Computed values

Task: estimate the r2SCAN result for the (110) surface of zinc-blende SiGe [F-43m] (9.8 Å film, hydrogen-capped) (remark: doubtful: it includes the strain energy of another functional's geometry).
Answer: surface energy relative to the bulk and H2 molecules 0.234 J/m²

Q: What does PET-OMAD-S (machine-learned potential) give for the (111) surface of diamond cubic Si [Fd-3m] (12.6 Å film, hydrogen-capped)?
A: The surface energy relative to the bulk and H2 molecules is 0.117 J/m².

Task: estimate the PBE result for the (10-10) surface of 2H-SiC [P63mc] (8.0 Å film, hydrogen-capped).
Answer: surface energy relative to the bulk and H2 molecules -0.059 J/m²

Q: What does PBEsol give for a (111)-oriented surface of diamond-cubic germanium [Fd$\bar{3}$m] (6.7 Å thick hydrogen-passivated film) (remark: doubtful: it includes the strain energy of another functional's geometry)?
A: The surface energy relative to the bulk and H2 molecules is 0.268 J/m².

Task: estimate the PET-OMAD-S (machine-learned potential) result for the (11-20) surface of SnSi2Ge3 [P3m1] (4.1 Å film, hydrogen-capped).
Answer: surface energy relative to the bulk and H2 molecules 0.227 J/m²

Q: What does PBEsol give for the (110) surface of Ge3Sn [C2/m] (4.0 Å film, hydrogen-capped)?
A: The surface energy relative to the bulk and H2 molecules is 0.392 J/m².

Q: What does PBE give for a (11$\bar{2}$0)-oriented surface of Sn$_3$Ge [P3m1] (4.5 Å thick hydrogen-passivated film)?
A: The surface energy relative to the bulk and H2 molecules is 0.389 J/m².

Task: estimate the PBEsol result for a (11$\bar{2}$0)-oriented surface of GeSi$_2$ [P3m1] (7.8 Å thick hydrogen-passivated film).
Answer: surface energy relative to the bulk and H2 molecules 0.223 J/m²

Task: estimate the PET-OMAD-S (machine-learned potential) result for a (110)-oriented surface of zinc-blende SnGe (11.0 Å thick hydrogen-passivated film).
Answer: surface energy relative to the bulk and H2 molecules 0.421 J/m²

Task: estimate the MACE-MPA-0 (machine-learned potential) result for the (0001) surface of 4H diamond (C) [P63/mmc] (12.4 Å film, hydrogen-capped).
Answer: surface energy relative to the bulk and H2 molecules -1.820 J/m²

Task: estimate the PBE result for a (100)-oriented surface of GeSi$_3$ [Fmm2] (7.8 Å thick hydrogen-passivated film) (remark: doubtful: it includes the strain energy of another functional's geometry).
Answer: surface energy relative to the bulk and H2 molecules 0.206 J/m²

Q: What does PBEsol+D3(BJ) give for a (010)-oriented surface of Sn$_2$SiGe$_3$ [Cm] (8.4 Å thick hydrogen-passivated film) (remark: doubtful: it includes the strain energy of another functional's geometry)?
A: The surface energy relative to the bulk and H2 molecules is 0.552 J/m².

Q: What does PBE give for the (001) surface of alpha-Sn [Fd-3m] (10.0 Å film, hydrogen-capped)?
A: The surface energy relative to the bulk and H2 molecules is 0.643 J/m².

Task: estimate the WC result for a (010)-oriented surface of SnSi$_2$ [Imm2] (18.6 Å thick hydrogen-passivated film) (remark: doubtful: it includes the strain energy of another functional's geometry).
Answer: surface energy relative to the bulk and H2 molecules 0.234 J/m²